First-principles data

[r2SCAN with independent particles and HSE06's gap, at long wavelengths] AgAl8O48Y23 [P1, No. 1], gap: HSE06, wavelength: 589, thickness: 500: long-wave refractive index by independent particles = 1.92, long-wave birefringence by independent particles = 0.060
[r2SCAN with independent particles and HSE06's gap, at long wavelengths] Cs4GeSiAs4 [I222], gap: HSE06, wavelength: 589, thickness: 500: long-wave refractive index by independent particles = 2.48, long-wave birefringence by independent particles = 0.365
[r2SCAN+rVV10 with independent particles and HSE06's gap, at long wavelengths] Ge2HoNaTe4 [Pbam, No. 55], gap: HSE06, wavelength: 589, thickness: 500: long-wave refractive index by independent particles = 3.58, long-wave birefringence by independent particles = 0.576
[r2SCAN with independent particles and HSE06's gap, at long wavelengths] CuGa2O6P [C2/c, No. 15], gap: HSE06, wavelength: 589, thickness: 500: long-wave refractive index by independent particles = 1.53, long-wave birefringence by independent particles = 0.093
[r2SCAN with independent particles and HSE06's gap, at long wavelengths] Li2O [Fm-3m], gap: HSE06, wavelength: 355, thickness: 500: long-wave refractive index by independent particles = 1.61, long-wave birefringence by independent particles = 0.000; vs expt.: refractive index 1.64 (at 590 nm)
[r2SCAN with independent particles and r2SCANh's gap, at long wavelengths] Be6Cd27Ga2S35 [P1, No. 1], gap: own, wavelength: 589, thickness: 500: long-wave refractive index by independent particles = 2.40, long-wave birefringence by independent particles = 0.022
[r2SCAN+rVV10 with independent particles and HSE06's gap, at long wavelengths] SrPbTe2 [I41/amd], gap: HSE06, wavelength: 589, thickness: 500: long-wave refractive index by independent particles = 3.29, long-wave birefringence by independent particles = 0.386
[r2SCAN with independent particles and HSEsol's gap, at long wavelengths] Mg5Cd24SnSe30 [C2], gap: own, wavelength: 589, thickness: 500: long-wave refractive index by independent particles = 2.48, long-wave birefringence by independent particles = 0.006
[r2SCAN with independent particles and HSE06's gap, at long wavelengths] KMoO6Ta [Cc, No. 9], gap: HSE06, wavelength: 589, thickness: 500: long-wave refractive index by independent particles = 1.98, long-wave birefringence by independent particles = 0.040
[r2SCAN+rVV10 with independent particles and HSE06's gap, at long wavelengths] ordered Cs0.5K0.5InF3 [Pc, No. 7], gap: HSE06, wavelength: 589, thickness: 500: long-wave refractive index by independent particles = 1.62, long-wave birefringence by independent particles = 0.016
[r2SCAN with independent particles and HSE06's gap, at long wavelengths] AsNdOZn [R-3m, No. 166], gap: HSE06, wavelength: 589, thickness: 500: long-wave refractive index by independent particles = 2.88, long-wave birefringence by independent particles = 0.016
[r2SCAN with independent particles and HSE06's gap, at long wavelengths] Ce2O9Sr6 [Cmcm, No. 63], gap: HSE06, wavelength: 589, thickness: 500: long-wave refractive index by independent particles = 1.85, long-wave birefringence by independent particles = 0.020
[r2SCAN+U with independent particles and r2SCAN+U's gap, at long wavelengths] Fe8O14Ti [R3, No. 146], gap: own, wavelength: 589, thickness: 500: long-wave refractive index by independent particles = 2.51, long-wave birefringence by independent particles = 0.103
[r2SCAN with independent particles and HSE06's gap, at long wavelengths] B2Ba2CaN4 [R-3m, No. 166], gap: HSE06, wavelength: 589, thickness: 500: long-wave refractive index by independent particles = 2.05, long-wave birefringence by independent particles = 0.039
[r2SCAN+rVV10 with independent particles and HSE06's gap, at long wavelengths] Cl2DyLaO2 [P4/nmm, No. 129], gap: HSE06, wavelength: 420, thickness: 500: long-wave refractive index by independent particles = 1.98, long-wave birefringence by independent particles = 0.028
[r2SCAN+rVV10 with independent particles and HSE06's gap, at long wavelengths] AuRhS2 [R-3m, No. 166], gap: HSE06, wavelength: 589, thickness: 500: long-wave refractive index by independent particles = 3.27, long-wave birefringence by independent particles = 0.245
[r2SCAN with independent particles and HSE06's gap, at long wavelengths] Ca9CdO10 [Cmmm, No. 65], gap: HSE06, wavelength: 589, thickness: 500: long-wave refractive index by independent particles = 1.87, long-wave birefringence by independent particles = 0.002
[r2SCAN with independent particles and HSE06's gap, at long wavelengths] strontium zincate [Pnma, No. 62], gap: HSE06, wavelength: 589, thickness: 500: long-wave refractive index by independent particles = 1.90, long-wave birefringence by independent particles = 0.035
[r2SCAN+rVV10 with independent particles and G0W0's gap, at long wavelengths] H2SiCO [Cmc21, No. 36], gap: G0W0, wavelength: 193, thickness: 500: long-wave refractive index by independent particles = 1.64, long-wave birefringence by independent particles = 0.072